Compound	Symmetry	System	Method	Remark	e²qQ/h for ¹¹B [MHz]	η_Q
BN	F-43m	Be on B's site next to a vacancy of N, charge +1, spin 1/2, about C3v symmetry, nucleus: B with 4 N at 1.55 to 1.57 Å, 2.57 Å from the atom with the most spin, mean of 3 alike, the higher in isotropic coupling's size of 2 such	HSE	the sign means little, as η is near 1	0.27	1